Calculated properties

We ran r2SCAN with spin–orbit coupling on electrons in Tl2BeF4 (space group Pnma) and found that its largest ratio of power factor to scattering time at room temperature is 7.8 ×10¹⁰ W/(m K² s), its largest ratio of power factor to scattering time at 600 K is 22 ×10¹⁰ W/(m K² s) and its largest ratio of power factor to scattering time at 900 K is 33 ×10¹⁰ W/(m K² s).
When holes in AgInTeSe (space group Cc) is calculated with r2SCAN with spin–orbit coupling (remark: The undoped crystal's own electrons and holes change the coefficient by 10 μV/K or more up to 10¹⁸ per cm³ at 600 K and up to 10¹⁹ at 900 K, and the second set's often at heavier doping and lower temperature too. Those values, of which some even have their sign reversed, hang on the gap, and on giving electrons and holes the same relaxation time. r2SCAN usually makes a gap too narrow. HSE06 gives these bands a gap of 0.81 eV), the largest ratio of power factor to scattering time at room temperature is 5.9 ×10¹⁰ W/(m K² s), the largest ratio of power factor to scattering time at 600 K is 19 ×10¹⁰ W/(m K² s) and the largest ratio of power factor to scattering time at 900 K is 34 ×10¹⁰ W/(m K² s).
When p-type conduction in triclinic Au$_{3}$ScO$_{6}$ (space group P$\bar{1}$) is calculated with r2SCAN with spin–orbit coupling (remark: The undoped crystal's own electrons and holes change the coefficient by 10 μV/K or more up to 10¹⁸ per cm³ at 900 K, and the second set's often at heavier doping and lower temperature too. Those values hang on the gap, and on giving electrons and holes the same relaxation time. r2SCAN usually makes a gap too narrow. HSE06 gives these bands a gap of 2.52 eV), the largest ratio of power factor to scattering time at room temperature is 10 ×10¹⁰ W/(m K² s), the largest ratio of power factor to scattering time at 600 K is 26 ×10¹⁰ W/(m K² s) and the largest ratio of power factor to scattering time at 900 K is 33 ×10¹⁰ W/(m K² s).
When p-type conduction in monoclinic CdZn$_{2}$Te$_{3}$ (space group Cc) is calculated with r2SCAN with spin–orbit coupling, the largest ratio of power factor to scattering time at room temperature is 5.7 ×10¹⁰ W/(m K² s), the largest ratio of power factor to scattering time at 600 K is 16 ×10¹⁰ W/(m K² s) and the largest ratio of power factor to scattering time at 900 K is 29 ×10¹⁰ W/(m K² s).
When p-type conduction in monoclinic SiAsS$_{3}$ (space group C2/m) is calculated with HSE06 with spin–orbit coupling, the largest ratio of power factor to scattering time at room temperature is 13 ×10¹⁰ W/(m K² s), the largest ratio of power factor to scattering time at 600 K is 27 ×10¹⁰ W/(m K² s) and the largest ratio of power factor to scattering time at 900 K is 38 ×10¹⁰ W/(m K² s).
When negative charge carriers (e⁻) in orthorhombic Zn$_{2}$NI (space group Pnma) is calculated with r2SCAN with spin–orbit coupling, the largest ratio of power factor to scattering time at room temperature is 1.8 ×10¹⁰ W/(m K² s), the largest ratio of power factor to scattering time at 600 K is 5.0 ×10¹⁰ W/(m K² s) and the largest ratio of power factor to scattering time at 900 K is 9.0 ×10¹⁰ W/(m K² s).
When p-type conduction in orthorhombic Ba$_{2}$MgAsP (space group Cmc2$_{1}$) is calculated with r2SCAN with spin–orbit coupling, the maximum power factor divided by relaxation time at room temperature with a Seebeck coefficient magnitude of at least 100 μV/K is 5.2 ×10¹⁰ W/(m K² s).
We ran HSE06 with spin–orbit coupling on p-type conduction in monoclinic Zn(NO$_{3}$)$_{2}$·2H$_{2}$O (space group P2$_{1}$/c) and found that its largest ratio of power factor to scattering time at room temperature is 7.0 ×10¹⁰ W/(m K² s), its largest ratio of power factor to scattering time at 600 K is 11 ×10¹⁰ W/(m K² s) and its largest ratio of power factor to scattering time at 900 K is 12 ×10¹⁰ W/(m K² s).
When holes in alpha-GeTe (space group R3m) is calculated with r2SCAN with spin–orbit coupling (remark: The undoped crystal's own electrons and holes change the coefficient by 10 μV/K or more up to 10¹⁸ per cm³ at 600 K and up to 10¹⁹ at 900 K, and the second set's often at heavier doping and lower temperature too. Those values hang on the gap, and on giving electrons and holes the same relaxation time. r2SCAN usually makes a gap too narrow. HSE06 gives these bands a gap of 0.61 eV), the maximum power factor divided by relaxation time at room temperature with a Seebeck coefficient magnitude of at least 100 μV/K is 20 ×10¹⁰ W/(m K² s).
When holes in Ba2Cu2TeSF2 (space group P4mm) is calculated with HSE06 with spin–orbit coupling, the largest ratio of power factor to scattering time at room temperature is 5.6 ×10¹⁰ W/(m K² s), the largest ratio of power factor to scattering time at 600 K is 18 ×10¹⁰ W/(m K² s) and the largest ratio of power factor to scattering time at 900 K is 33 ×10¹⁰ W/(m K² s).
We ran r2SCAN with spin–orbit coupling on negative charge carriers (e⁻) in monoclinic Ho$_{2}$Mo$_{2}$C$_{3}$ (space group C2/m) (remark: The undoped crystal's own electrons and holes change the coefficient by 10 μV/K or more up to 10²¹ per cm³ at 300 K, up to 10²¹ at 600 K and up to 10²¹ at 900 K, and the second set's often at heavier doping and lower temperature too. Those values hang on the overlap, and on giving electrons and holes the same relaxation time. r2SCAN can close a real gap) and found that its largest ratio of power factor to scattering time at room temperature is 2.9 ×10¹⁰ W/(m K² s), its largest ratio of power factor to scattering time at 600 K is 6.3 ×10¹⁰ W/(m K² s) and its largest ratio of power factor to scattering time at 900 K is 6.5 ×10¹⁰ W/(m K² s).
We ran HSE06 with spin–orbit coupling on p-type conduction in wurtzite AlSb (space group P6$_{3}$mc) and found that its maximum power factor divided by relaxation time at room temperature with a Seebeck coefficient magnitude of at least 100 μV/K is 3.1 ×10¹⁰ W/(m K² s).